First-principles data

BN (space group P-6m2, #187), atomically thin sheet, thickness of 5 layers | DFT-r2SCAN | electron affinity 1.1 eV [observed: BN (cubic, F-43m): electron affinity = -0.3 eV]
MgO (space group Fm-3m), (001) surface, 10.5 Å film | DFT-PBEsol | electron affinity 1.6 eV [observed: MgO (Fm-3m): electron affinity = 1 eV]
β-Ge3N4(0001) surface (space group P6_3/m, #176), 7.7 Å thick layer | DFT (LDA) | electron affinity 5.4 eV
MoSSe, substitutional P on the S site in a sheet, doped with 12.5% phosphorus | HSE06@PBE (remark: doubtful) | electron affinity 5.3 eV